Calculated properties

crystal, case, method, remark, ⁶⁷Zn quadrupolar coupling constant C_Q [MHz], EFG asymmetry parameter η
non-crystalline In-Zn oxide of metal composition In:Zn = 1:2, "Zn atom (bonded to 4 O; 3.94 Å from the defect) at an O vacancy holding one H (charge +1; as H on metal; the missing O was bonded to 2 In and 2 Zn; nearest metals Zn at 1.9 Å, In at 2.0 Å, Zn at 2.3 Å, In at 2.4 Å and Zn at 3.3 Å)", r2SCAN meta-GGA, "such values missed their lab check; a learned potential made the glass; the sign means little, as η is near 1", -11.4, 0.91
amorphous In-Ga-Zn-O (In:Ga:Zn = 1:3:6), "Zn atom (bonded to 4 O at 1.91 to 2.33 Å), defect-free, melt-quenched sample 7", r2SCAN meta-GGA, such values missed their lab check; a learned potential made the glass, 33.1, 0.47